crystal  symmetry  functional  result
La1 Ni2 P2 Zr1  P-3m1, #164  r²SCAN  states at the Fermi level per eV per atom of its element (La 5d) 1.13; states at the Fermi level per eV per atom of its element (La 4f) 0.079; states at the Fermi level per eV per atom of its element (Zr 4d) 1.12; states at the Fermi level per eV per atom of its element (Ni 3d) 0.41; states at the Fermi level per eV per atom of its element (P 3p) 0.14
Br8 In1 Pb2 Pu1  P2/m, #10  r2SCAN+rVV10  electron mass (along [101]) 5.1 m_e; electron mass (at 3° from [10−1]) 45 m_e